Calculated properties

- Ag₃Al₂AuHg₂Sc₈ (Cm): DFT (r2SCAN) electronic density of states near the Fermi level (within about 0.4 eV) 0.742 states/eV per atom, mixing energy relative to Sc₄Ag₂HgAl and Sc₄Au₂HgAl in the R3̄m structure -1.805 meV/atom
- Hf3Te2 (I4/mmm), Sn substituting for Hf (10-fold site), 1 in 15: optB86b-vdW electronic density of states near the Fermi level (within about 0.4 eV) 0.534 states/eV per atom
- Cd8La2LiZn (Pmm2): MS-B86bl electronic density of states near the Fermi level (within about 0.4 eV) 0.489 states/eV per atom
- ScCu6Si2 (P4/mmm), neutral O interstitial, 36-atom cell: optB88-vdW electronic density of states near the Fermi level (within about 0.4 eV) 0.330 states/eV per atom
- Mo₂NbTe₈W (P6̄m2), S substitutional on Te (site 1 of 4), 1 in 32: DFT (LDA) (remark: doubtful: the cells may differ in a second way, such as a distortion that only some of them made, so their differences needn't come from the stated change) electronic density of states near the Fermi level (within about 0.4 eV) 0.325 states/eV per atom
- MnPd₂Pt (P4/mmm), neutral Pt vacancy defect, 32-atom cell: DFT-PBEsol electronic density of states near the Fermi level (within about 0.4 eV) 0.985 states/eV per atom, spin polarization around the Fermi energy 20.74 %, net spin magnetic moment per cell 34.33 μB, maximum site-projected spin moment 3.890 μB
- TiCrN (P4/nmm), neutral Ti-on-Cr antisite, 24-atom cell: r2SCAN+rVV10 electronic density of states near the Fermi level (within about 0.4 eV) 0.525 states/eV per atom
- CGe₆ (R3m): optB88-vdW electronic density of states near the Fermi level (within about 0.4 eV) 0.093 states/eV per atom